{"formula": "NbRuRhAl", "sg": "I-4m2", "case": "on the lattice of NbRuNiAl", "xc": "DFT-r2SCAN", "wavenumber of the lowest-lying optical phonon at the Brillouin zone centre (negative if imaginary) [cm^-1]": 166.1}
{"formula": "Cs2KNaOI2", "sg": "Immm", "case": "(001) biaxial strain, ε∥ = +2.4%, ε⊥ = 0", "xc": "DFT-PBEsol", "wavenumber of the lowest-lying optical phonon at the Brillouin zone centre (negative if imaginary) [cm^-1]": 24.81, "ε∞ (isotropic average)": 3.198, "directionally averaged long-wavelength refractive index": 1.788}
{"formula": "Hf2Se4Br3Cl", "sg": "P1", "xc": "PET-OMAD-S+D3(BJ) (machine-learned potential)", "V/N [Å3/atom]": 24}
{"formula": "NiAg7", "sg": "Fm-3m", "xc": "EAM (force field)", "wavenumber of the lowest-lying optical phonon at the Brillouin zone centre (negative if imaginary) [cm^-1]": 58.17}
{"formula": "Ca2BiSb2", "sg": "Immm", "case": "biaxial ε∥ = -1.2%, (100) plane", "xc": "rev-vdW-DF2", "mean density of states in a window of roughly ±0.2 eV centred on EF [states/eV per atom]": 0.428, "ΔE vs. the undeformed cell [meV atom⁻¹]": 1.660, "average in-plane normal stress (+ tensile, − compressive) [GPa]": -0.736}
{"formula": "Mg2SiTe2Se2", "sg": "Fmm2", "xc": "DFT-HSE06", "remark": "doubtful: it includes the strain energy of another functional's geometry", "E_mix (ref. Mg2SiSe4 and Mg2SiTe4, both I-42m) [meV atom⁻¹]": 8.860}
{"formula": "Zn2As3Br", "sg": "C2/c", "xc": "DFT-r2SCAN", "effective mass of electrons [mₑ]": 0.29}
{"formula": "cristobalite-type AlPO4", "sg": "I-4", "case": "-3% biaxial strain in the (001) plane, other dimensions held", "xc": "DFT-HSE06", "calculated bandgap [eV]": 7.8, "experiment": "unstrained AlPO4 (phase not stated): optical gap 8.1 eV"}
{"formula": "Sc4NbV3Si4", "sg": "I-42m", "xc": "PBEsol+SOC", "total magnetic moment per atom [μ_B/atom]": 0.0}
{"formula": "HfMoGe2", "sg": "Imm2", "xc": "DFT-r2SCAN", "calculated bandgap [eV]": 0.0}
{"formula": "ordered Cs0.25K0.75H", "sg": "I4/mmm", "case": "biaxial ε∥ = +1.6%, (001) plane", "xc": "HISS", "calculated bandgap [eV]": 4.0}
{"formula": "ZrGe", "sg": "Fm-3m", "xc": "WC", "mean density of states in a window of roughly ±0.2 eV centred on EF [states/eV per atom]": 0.258, "mean carrier speed at the Fermi energy [10⁵ m/s]": 4.574}
{"formula": "K3TaSe3S", "sg": "Cm", "xc": "PET-OMAD-S (machine-learned potential)", "heat of formation [eV/atom]": -1.1}
{"formula": "B2 RhAl", "sg": "Pm-3m", "case": "+1% biaxial strain in the (111) plane", "xc": "AM05+SOC", "mean density of states in a window of roughly ±0.2 eV centred on EF [states/eV per atom]": 0.309, "mean carrier speed at the Fermi energy [10⁵ m/s]": 5.228}
{"formula": "Ti3VC3N", "sg": "Amm2", "xc": "AM05", "mean density of states in a window of roughly ±0.2 eV centred on EF [states/eV per atom]": 0.359}
{"formula": "Cs2AgAuTiS4", "sg": "C222", "xc": "DFT-r2SCAN", "remark": "without LO-TO splitting", "highest optical phonon frequency at Γ [cm^-1]": 404}
{"formula": "ordered Mg0.4Cd0.6S0.2Se0.8", "sg": "R3m", "case": "(0001) biaxial strain, ε∥ = +1.5%, ε⊥ = 0", "xc": "DFT-r2SCAN", "ε(0)": 9}
{"formula": "ZrHfGe2O8", "sg": "Immm", "case": "at 5 GPa", "xc": "optB88-vdW", "V/N [Å3/atom]": 11}
{"formula": "AlBAsSb", "sg": "Pmm2", "case": "+4.5% uniaxial strain along [001]", "xc": "DFT-r2SCAN", "V/N [Å3/atom]": 21}
{"formula": "Rb2BeO2", "sg": "I4/mmm", "xc": "DFT-r2SCAN", "effective mass of electrons [mₑ]": 0.45}
{"formula": "Fe2Pt3Ni", "sg": "C2/m", "xc": "PBEsol+SOC", "mean density of states in a window of roughly ±0.2 eV centred on EF [states/eV per atom]": 0.931, "maximum local spin moment [μ_B]": 3.054, "magnitude of the largest atomic orbital magnetic moment [μ_B]": 0.076}
{"formula": "ZnGeO3", "sg": "C2/m", "xc": "DFT-PBEsol", "calculated Eg^dir [eV]": 1.530}
{"formula": "V2Fe", "sg": "Fmmm", "xc": "DFT-r2SCAN", "remark": "doubtful", "mean density of states in a window of roughly ±0.2 eV centred on EF [states/eV per atom]": 0.837, "mean carrier speed at the Fermi energy [10⁵ m/s]": 3.849, "spin polarization near EF [%]": 37.76, "maximum local spin moment [μ_B]": 2.246}
{"formula": "Ag4Al", "sg": "Immm", "case": "lattice parameters set to Mg4Al values", "xc": "DFT-PBEsol", "mean density of states in a window of roughly ±0.2 eV centred on EF [states/eV per atom]": 0.324}
{"formula": "RbYSeTe", "sg": "R3m", "xc": "DD-RSH-CAM", "calculated Eg^dir [eV]": 3.389}
{"formula": "Ga2STe2", "sg": "Imm2", "xc": "DFT-PBEsol", "bulk modulus B [GPa]": 27}
{"formula": "AlSBr", "sg": "Pmn21", "xc": "HSE06+D3", "remark": "without LO-TO splitting", "highest optical phonon frequency at Γ [cm^-1]": 485}
{"formula": "Cs5CuO2Te", "sg": "P4/mmm", "xc": "DFT-PBEsol", "heat of formation [eV/atom]": -1.1}
{"formula": "AgBS2", "sg": "I-42d", "xc": "DFT (LDA)", "effective mass of electrons [mₑ]": 0.36}
{"formula": "RbPbTlBr6", "sg": "P312", "xc": "DFT-PBEsol", "V/N [Å3/atom]": 39}
{"formula": "AlIn3NP2As", "sg": "Pm", "xc": "TPSS", "remark": "doubtful: it includes the strain energy of another functional's geometry", "heat of formation [eV/atom]": -0.1}
{"formula": "BiTeF", "sg": "P3m1", "xc": "DFT (LDA)", "remark": "doubtful: it relaxed to a cell whose proportions differ from the given one's by over 8%; without LO-TO splitting", "highest optical phonon frequency at Γ [cm^-1]": 192}